{"compound": "VTeF", "space_group": "P42/mmc, tetragonal", "method": "r²SCAN+rVV10", "volume [Å³/atom]": 19.8}
{"compound": "SrPtAs2O5", "space_group": "Pnma, orthorhombic", "method": "r²SCAN", "volume [Å³/atom]": 16.2}
{"compound": "Ba3YWAs5", "space_group": "P-1, triclinic", "method": "r²SCAN", "volume [Å³/atom]": 31.3}
{"compound": "Ge2S3", "space_group": "Cmcm, orthorhombic", "method": "r²SCAN+rVV10", "volume [Å³/atom]": 24.5}